Computed values

IrCu (space group P4mm) by BLYP → E_f 0.11 eV/atom
Cs2Rb2CdP2 (space group R-3m), on the lattice of Cs2K2CdP2 by PBEsol+D3(BJ) → computed bandgap 0.67 eV